Simulation summary

tetragonal Sn2Pb3S4Se(100) slab (space group I4mm), 8.3 Å film / r2SCAN+rVV10 / surface energy 0.34 J/m2
Zn2SiO4 (space group I-42m), (100) surface, 9.4 Å film / r²SCAN / surface energy 1.02 J/m2
NbRuCo (space group P63/mmc), (10-10) surface, 14.5 Å film / r²SCAN (remark: doubtful) / surface energy 2.44 J/m2
orthorhombic PdTa3(100) slab (space group Cmmm), 8.6 Å film / PBEsol / surface energy 2.83 J/m2
K2AgNiBr6 (space group R-3), (10-10) surface, 6.3 Å film / mBEEF (remark: doubtful: it includes the strain energy of another functional's geometry) / surface energy 0.10 J/m2
Sc3ZnAl3Ge2 (space group P-62m), (10-10) surface, 11.7 Å film / HSE06 (remark: doubtful: it includes the strain energy of another functional's geometry) / surface energy 1.18 J/m2
HoRu2Ge2 (space group I4/mmm), (100) surface, 8.4 Å film / PET-OMat-S (machine-learned potential) / surface energy 1.84 J/m2
cubic CuIrHfSc(110) slab (space group F-43m), 9.1 Å film / PBEsol / surface energy 1.63 J/m2
low-temperature orthorhombic NaCN(001) slab (space group Pmmn), 19.4 Å film / MS1 (remark: doubtful: it includes the strain energy of another functional's geometry) / surface energy 0.47 J/m2
tetragonal Ag2MgGeS4(100) slab (space group I-4), 11.3 Å film / HSE06 / surface energy 0.55 J/m2
trigonal ordered K0.5Na0.5CuTe(11-20) slab (space group P-3m1), 11.0 Å film / MACE-MPA-0 (machine-learned potential) / surface energy 0.36 J/m2
monoclinic BiIn3Se(010) slab (space group P2_1/m), 8.9 Å film / PET-OMAD-S (machine-learned potential) / surface energy 0.32 J/m2